Compound & Symmetry & System & Theory & Remark & Formation energy [eV per atom] \\
\hline
Ti2SiGe & #47 & - & PET-MAD-S 1.6 (machine-learned potential) & - & -0.5 \\
CuAu-ordered Ga2AsSb & P-4m2 & - & PBE+D3(BJ) & - & -0.2 \\
PdAs2 & C2/c & - & PBE & doubtful: it includes the strain energy of another functional's geometry & -0.3 \\
Ga3P2As & #115 & - & PET-OMat-S (machine-learned potential) & - & -0.4 \\
MgAu3 & P63/mmc & - & PBE & - & -0.4 \\
Fe4Co2AgAu & Pmmm & 2 + 2 superlattice & PET-OMat-S (machine-learned potential) & - & 0.2 \\
gallium(II) sulfide & - & ultrathin sheet & r2SCAN+D3(BJ) & doubtful: it includes the strain energy of another functional's geometry & -0.8 \\
TiMoN2 & #187 & - & PBE & doubtful: it includes the strain energy of another functional's geometry & -0.9 \\
Pb2GeSn & #156 & - & rSCAN & doubtful: it includes the strain energy of another functional's geometry & 0.2 \\
NbMoSe2S2 & P3m1 & 2 + 2 superlattice & LDA & doubtful: it includes the strain energy of another functional's geometry & -1.0 \\
K2AgP & Cmcm & - & optB88-vdW & doubtful: it includes the strain energy of another functional's geometry & -0.4 \\
RbLaHfZrO6 & #8 & (1+1) SL & SevenNet-0 (machine-learned potential) & - & -3.2 \\
LuAuGe & #186 & - & r2SCAN & - & -0.8 \\
Ti4CN & I-4m2 & - & PBEsol & - & -1.1 \\
Ta2Nb2CN2 & #25 & (2+2) SL & PBEsol & - & -1.0 \\
MnFeW2Si4 & #26 & (2+2) SL & PBE & doubtful: it includes the strain energy of another functional's geometry & 0.0 \\